formula  space group  system  method  substitution energy [eV]
cubic Al2 C1 Ta3  P4₁32  gallium incorporated on the aluminum sublattice, 1/8 substitution  DFT (LDA)  0.04
rhombohedral Ba1 Cu2 In1  R3̄m  cadmium incorporated on the indium sublattice, 1/8 substitution  MACE-MPA-0 (machine-learned potential)  0.36